DFT results

Within AMSET without the carriers' screening of phonons (r²SCAN's bands fitted to HSE06's, with spin-orbit coupling), BaH2 (Pnma) is found to have an AMSET hole drift mobility at T = 900 K of 3 cm²/Vs, a maximum p-type power factor at 900 K from AMSET of 3.5 μW/(cm K²), a thermoelectric power from AMSET for 10¹⁹ holes/cm³ at 900 K of 478 uV/K, a p-type zT_max at 900 K for an assumed κ_lat of 0.28, a second-best-axis μ_p at 900 K computed with AMSET of 3 cm²/Vs and a polar optical phonon scattering rate of holes in the pure crystal at 900 K of 380.2 per ps.
K2Mg3SiP4 (Ibam) (temperature: 900, bands: hse06, carriers: holes, doping: 19) was studied in AMSET without the carriers' screening of phonons (r²SCAN's bands fitted to HSE06's, with spin-orbit coupling), where its AMSET hole drift mobility at T = 900 K equals 3 cm²/Vs, its second-best-axis μ_p at 900 K computed with AMSET equals 3 cm²/Vs, its relative contribution of polar optical phonons to hole scattering in the pure crystal at 900 K equals 97 %, its polar optical phonon scattering rate of holes in the pure crystal at 900 K equals 637.1 per ps, its hole mobility at p = 10¹⁹ cm⁻³ and 900 K (AMSET) equals 3 cm²/Vs and its p-type conductivity at p = 10¹⁹ cm⁻³ and 900 K (AMSET) equals 4 S/cm.
cotunnite-type SrH2 (Pnma) was studied in AMSET without the carriers' screening of phonons (r²SCAN's bands fitted to HSE06's, with spin-orbit coupling), where its AMSET hole drift mobility at T = 900 K equals 2 cm²/Vs, its maximum p-type power factor at 900 K from AMSET equals 4.0 μW/(cm K²), its thermoelectric power from AMSET for 10¹⁹ holes/cm³ at 900 K equals 514 uV/K, its p-type zT_max at 900 K for an assumed κ_lat equals 0.30, its second-best-axis μ_p at 900 K computed with AMSET equals 1 cm²/Vs and its polar optical phonon scattering rate of holes in the pure crystal at 900 K equals 404.7 per ps.
Mg2AsN3 (Cmc21) was studied in AMSET without the carriers' screening of phonons (r²SCAN's bands fitted to HSE06's, with spin-orbit coupling), where its AMSET hole drift mobility at T = 900 K equals 2 cm²/Vs, its maximum p-type power factor at 900 K from AMSET equals 7.5 μW/(cm K²), its thermoelectric power from AMSET for 10¹⁹ holes/cm³ at 900 K equals 566 uV/K, its p-type zT_max at 900 K for an assumed κ_lat equals 0.55, its second-best-axis μ_p at 900 K computed with AMSET equals 1 cm²/Vs and its polar optical phonon scattering rate of holes in the pure crystal at 900 K equals 381.9 per ps.
Na2ZnSiTe4 (I-42m) was studied in AMSET without the carriers' screening of phonons (r²SCAN's bands fitted to HSE06's, with spin-orbit coupling), where its AMSET hole drift mobility at T = 900 K equals 5 cm²/Vs, its maximum p-type power factor at 900 K from AMSET equals 10.6 μW/(cm K²), its thermoelectric power from AMSET for 10¹⁹ holes/cm³ at 900 K equals 502 uV/K, its p-type zT_max at 900 K for an assumed κ_lat equals 0.68, its second-best-axis μ_p at 900 K computed with AMSET equals 5 cm²/Vs and its polar optical phonon scattering rate of holes in the pure crystal at 900 K equals 408.0 per ps.
GeSiO3 (R-3) was studied in AMSET without the carriers' screening of phonons (r²SCAN's bands fitted to HSE06's, with spin-orbit coupling), where its AMSET hole drift mobility at T = 900 K equals 11 cm²/Vs, its maximum p-type power factor at 900 K from AMSET equals 2.8 μW/(cm K²), its thermoelectric power from AMSET for 10¹⁹ holes/cm³ at 900 K equals 312 uV/K, its p-type zT_max at 900 K for an assumed κ_lat equals 0.21, its second-best-axis μ_p at 900 K computed with AMSET equals 10 cm²/Vs and its polar optical phonon scattering rate of holes in the pure crystal at 900 K equals 281.4 per ps.
Zn3In2Te6 (R3) was studied in AMSET without the carriers' screening of phonons (r²SCAN's bands fitted to HSE06's, with spin-orbit coupling), where its AMSET hole drift mobility at T = 900 K equals 15 cm²/Vs, its maximum p-type power factor at 900 K from AMSET equals 13.7 μW/(cm K²), its thermoelectric power from AMSET for 10¹⁹ holes/cm³ at 900 K equals 429 uV/K, its p-type zT_max at 900 K for an assumed κ_lat equals 0.81, its second-best-axis μ_p at 900 K computed with AMSET equals 15 cm²/Vs and its polar optical phonon scattering rate of holes in the pure crystal at 900 K equals 154.0 per ps.
Within AMSET without the carriers' screening of phonons (r²SCAN's bands fitted to HSE06's, with spin-orbit coupling), KBaSb (P-62m) is found to have an AMSET hole drift mobility at T = 900 K of 2 cm²/Vs, a maximum p-type power factor at 900 K from AMSET of 2.0 μW/(cm K²), a thermoelectric power from AMSET for 10¹⁹ holes/cm³ at 900 K of 439 uV/K, a p-type zT_max at 900 K for an assumed κ_lat of 0.15, a second-best-axis μ_p at 900 K computed with AMSET of 0.0 cm²/Vs and a polar optical phonon scattering rate of holes in the pure crystal at 900 K of 713.6 per ps.
Within AMSET without the carriers' screening of phonons (r²SCAN's bands fitted to HSE06's, with spin-orbit coupling), TlBrF (Pm) is found to have an AMSET hole drift mobility at T = 900 K of 1 cm²/Vs, a maximum p-type power factor at 900 K from AMSET of 1.1 μW/(cm K²), a thermoelectric power from AMSET for 10¹⁹ holes/cm³ at 900 K of 476 uV/K, a p-type zT_max at 900 K for an assumed κ_lat of 0.09, a second-best-axis μ_p at 900 K computed with AMSET of 0.0 cm²/Vs and a polar optical phonon scattering rate of holes in the pure crystal at 900 K of 1439.1 per ps.
Within AMSET without the carriers' screening of phonons (r²SCAN's bands fitted to HSE06's, with spin-orbit coupling), BaCu2GeS4 (P3121) is found to have an AMSET hole drift mobility at T = 900 K of 3 cm²/Vs, a maximum p-type power factor at 900 K from AMSET of 4.6 μW/(cm K²), a thermoelectric power from AMSET for 10¹⁹ holes/cm³ at 900 K of 483 uV/K, a p-type zT_max at 900 K for an assumed κ_lat of 0.36, a second-best-axis μ_p at 900 K computed with AMSET of 4 cm²/Vs and a polar optical phonon scattering rate of holes in the pure crystal at 900 K of 270.3 per ps.
TlSnSe3 (P-1) was studied in AMSET without the carriers' screening of phonons (r²SCAN's bands fitted to HSE06's, with spin-orbit coupling), where its AMSET hole drift mobility at T = 900 K equals 1 cm²/Vs, its maximum p-type power factor at 900 K from AMSET equals 3.2 μW/(cm K²), its thermoelectric power from AMSET for 10¹⁹ holes/cm³ at 900 K equals 525 uV/K, its p-type zT_max at 900 K for an assumed κ_lat equals 0.25, its second-best-axis μ_p at 900 K computed with AMSET equals 1 cm²/Vs and its polar optical phonon scattering rate of holes in the pure crystal at 900 K equals 742.4 per ps.